Calculations on Zn-Ti co-doped wurtzite AlN with 8.33% Zn and 8.33% Ti on the cation sites ((0001) film biaxially strained by 0%, one Al40Zn4Ti4N48 SQS, P reversal in 48 f.u., lowest path found, path unconstrained) with DFT (PBEsol) (remark: not checked against measurements) yield a switching barrier of 79.2 meV per formula unit. With r²SCAN+rVV10, we obtain for polar orthorhombic (Pca21) Hf0.5Zr0.5O2 with Zn on 3.12% of the cation sites and compensating vacancies on 1.56% of the O sites (biaxially strained (-2%) (111) film, single Zr16Hf15ZnO63 SQS, coherent polarization reversal through the tetragonal structure) (remark: not checked against measurements; the tetragonal structure is distorted) a switching barrier of 44.8 meV per formula unit, an energy of the reversed state relative to the start, with the dopants left in place of 13.4 meV per formula unit, a spontaneous polarization (half the charge switched along c) of 52.4 μC/cm² and a spontaneous polarization (normal to the film) of 31.3 μC/cm². With DFT-LDA, we obtain for La-doped polar orthorhombic (Pca2_1) Hf0.5Zr0.5O2 with La on 6.25% of cation sites, compensating vacancies on 1.56% and uncompensated vacancies on 3.12% of the O sites (cell relaxed to zero stress, single Hf15Zr15La2O61 SQS, all units switched together via the tetragonal structure) (remark: not checked against measurements; the tetragonal structure is distorted) a switching barrier of 57.4 meV per formula unit, an energy of the reversed state relative to the start, with the dopants left in place of 47.3 meV per formula unit and a spontaneous polarization (half the charge switched along c) of 46.6 μC/cm². With DFT (PBEsol), we obtain for wurtzite AlN with Li on 12.5% of the cation sites and P on 12.5% of the cation sites (stress-free, one quasi-random Al36Li6P6N48 cell, uniform polarization reversal through the layered hexagonal structure) (remark: not checked against measurements) a switching barrier of 118.0 meV per formula unit, an energy of the reversed state relative to the start, with the dopants left in place of -50.7 meV per formula unit and a spontaneous polarization (half the charge switched along c) of 129.6 μC/cm². Calculations on polar o-Hf0.5Zr0.5O2 co-doped with cation-site Ta (12.5%) and anion-site N (6.25%) (zero stress, one Hf14Zr14Ta4O60N4 SQS supercell, best unconstrained minimum-energy path found for switching 32 f.u.) with r2SCAN meta-GGA (remark: not checked against measurements) yield a switching barrier of 58.9 meV per formula unit. With DFT (PBEsol), we obtain for polar orthorhombic (Pca21) Hf0.5Zr0.5O2 with Ba on 3.12% of the cation sites and compensating vacancies on 1.56% of the O sites (ε = -3% (biaxial), (111) film, Zr16Hf15BaO63 SQS supercell, uniform P reversal, oxygen moving across the cation planes via a Pbcm structure) (remark: not checked against measurements) a switching barrier of 112.2 meV per formula unit, an energy of the reversed state relative to the start, with the dopants left in place of -7.8 meV per formula unit and a spontaneous polarization (half the charge switched along c) of 61.2 μC/cm². Calculations on polar orthorhombic (Pca21) ZrO2 with Mg on 6.25% of the cation sites and compensating vacancies on 3.12% of the O sites (biaxially strained (0%) (001) film, single Zr30Mg2O62 SQS, coherent polarization reversal through the tetragonal structure) with HSE06 on r²SCAN+rVV10 geometries (remark: not checked against measurements; the polar phase is strongly distorted; probably an upper bound) yield a switching barrier of 15.5 meV per formula unit. With DFT (PBEsol), we obtain for B-Y co-doped wurtzite AlN with 8.33% B and 8.33% Y on the cation sites (zero stress, one Al40B4Y4N48 SQS supercell, best unconstrained minimum-energy path found for switching 48 f.u.) (remark: not checked against measurements) a switching barrier of 68.3 meV per formula unit. With DFT-LDA, we obtain for Sr/Ta co-substituted Pca2₁ ZrO2 (Sr on 3.12% of cation sites, Ta on 6.25% of cation sites) (stress-free boundary conditions, one quasirandom Zr29Ta2SrO64 simulation cell, whole-cell polarization switching that swaps polar and spacer layers) (remark: not checked against measurements) a switching barrier of 36.5 meV per formula unit, an energy of the reversed state relative to the start, with the dopants left in place of 0.4 meV per formula unit and a spontaneous polarization (half the charge switched along c) of 56.4 μC/cm². Calculations on Ca-Zr co-doped wurtzite AlN with 16.7% Ca and 16.7% Zr on the cation sites ((0001) film, -2% biaxial strain, Al32Ca8Zr8N48 SQS cell, homogeneous polarization switching via the h-BN-like structure) with DFT (PBEsol) (remark: not checked against measurements) yield a switching barrier of 383.9 meV per formula unit, an energy of the reversed state relative to the start, with the dopants left in place of -14.5 meV per formula unit and a spontaneous polarization (half the charge switched along c) of 121.9 μC/cm². Calculations on Si/Ti co-substituted Pca2₁ ZrO2 (Si on 3.12% of cation sites, Ti on 3.12% of cation sites) (zero stress, one Zr30SiTiO64 SQS supercell, best unconstrained minimum-energy path found for switching 32 f.u.) with DFT-LDA (remark: not checked against measurements; the polar phase is strongly distorted) yield a switching barrier of 0.2 meV per formula unit. Calculations on polar orthorhombic (Pca21) Hf0.5Zr0.5O2 with Ca on 6.25% of the cation sites and compensating vacancies on 3.12% of the O sites ((111) film at 0% biaxial strain, one quasi-random Hf15Zr15Ca2O62 cell, uniform polarization reversal through the tetragonal structure) with r²SCAN+rVV10 (remark: not checked against measurements; the tetragonal structure is distorted) yield a switching barrier of 47.2 meV per formula unit, an energy of the reversed state relative to the start, with the dopants left in place of 40.8 meV per formula unit, a spontaneous polarization (half the charge switched along c) of 43.6 μC/cm² and a spontaneous polarization (normal to the film) of 25.3 μC/cm².